When P at an interstitial site in 4H-SiC (polytype 4H, defect charge +3, defect conc. 1E20/cm3, excl. free-carrier scattering) is calculated with r²SCAN + T-matrix and Boltzmann transport (remark: this method missed its lab check on dopants that give free carriers; the defect's scattering is probably a little low), the lattice thermal conductivity at 300 K (perpendicular to c) is 260 W/(m K) and the lattice thermal conductivity at 300 K (along c) is 221 W/(m K).
We ran r²SCAN + T-matrix and Boltzmann transport on Fe at the In position in rhombohedral ZnInGaO4 [No. 160] (direction-averaged, ordered cell, neutral charge state with 5 unpaired electrons, n_def = 1×10^20 cm^-3) (remark: this method missed its lab check; leaves out scattering by the defect's spin or reorientation; the real, disordered material conducts heat much less well) and found that its lattice thermal conductivity at 300 K (free paths limited by boundaries to 20 nm) is 5.52 W/(m K), its lattice thermal conductivity at 300 K (free paths limited by boundaries to 100 nm) is 9.82 W/(m K) and its lattice thermal conductivity at 300 K (free paths limited by boundaries to 1000 nm) is 16.6 W/(m K).